DFT results

We ran r2SCAN+rVV10 on GaAs(110) covered by InGaAs2(100) [zincblende (110)] and found that its W_sep is 1.63 J m⁻², its shortest nearest-neighbour distance across the interface is 2.43 Å and its interface dipole barrier is 0.0687 eV.